- layered hexagonal (held flat) AlN with Sb on 16.7% of the cation sites, stress-free, one quasi-random Al40Sb8N48 cell: r2SCAN+rVV10 (remark: not checked against measurements) a lattice parameter 3.425 Å, c-axis length 4.267 Å
- N_O in amorphous Ga-Zn oxide (Ga:Zn = 5:1), charge -1, as a nitride ion, with N bonded to Ga at 1.89 Å, Ga at 1.90 Å, Ga at 1.99 Å, Ga at 2.18 Å: DFT (r2SCAN) (remark: a learned potential made the glass) maximum harmonic wavenumber ν̃_max of the defect atoms, host held fixed 766 1/cm, Bader charge q<sub>Bader</sub> of that N -1.62 e
- Si(SiH<sub>3</sub>)(OH)<sub>2</sub>-SiH<sub>3</sub> + CH3CO3H reaction (aqueous Si-Si oxidation, cluster model of Si), 1 M etchant, 3 extra explicit solvent waters, competing path to the lowest found, oxidation in multiple steps: ωB97M-V/C-PCM//B3LYP-D4 (remark: this method missed its lab check; rough, as a constrained structure stands in for a saddle) Gibbs free energy of activation ΔG‡ at 25 °C for the greatest climb from the reactants or any previously reached minimum 93.1 kJ mol⁻¹
- zinc-blende InP [F-43m], Au on In's site, neutral, 2 unpaired electrons, 1e20 defects/cm³: r2SCAN + T-matrix and Boltzmann transport (remark: this method missed its lab check; leaves out scattering by the defect's spin or reorientation; sensitive to a small gap between the defect's levels) lattice thermal conductivity κ<sub>L</sub> at 300 K in the mass-only approximation for defect scattering 30.7 W/mK, LTC at 300 K with the defect modelled solely by changes in interatomic force constants 14.9 W/mK